DFT results

crystal; space group; case; method; remark; effective mass of electrons [m_e]
monoclinic AlAs₂In₃P₂; Cm, No. 8; -; DFT (PBEsol); -; 0.05
orthorhombic AsIrTe; Pca2₁, No. 29; -; WC; -; 0.67
NaMgBiI6; P312; -; DFT-LDA; doubtful; 0.79
In3GaAl2As5P; Cm; -; DFT (PBEsol); -; 0.04
monoclinic Bi₄S₃Te₃; Cm, No. 8; -; DFT-LDA; -; 0.23
rhombohedral AgBrO₂Sr₂; R-3m, No. 166; -; DFT (PBEsol); -; 0.54
tetragonal Br₅ClRb₂Sn; I4mm, No. 107; -; rSCAN; -; 0.43
triclinic CH₈N₄O₄Te; P-1, No. 2; (100) biaxial strain, ε = +1%; r²SCAN+D3(BJ); -; 1.01